Simulation summary

At the r2SCAN level, the (111) facet of Tl₃Th (space group Pm-3m) shows a work function Φ of 3.70 eV.

According to PBEsol, model 819178 of the silicon (001) surface with an extra 1 C, 2 Si and 2 H has an energy change from the start of -3.12 eV.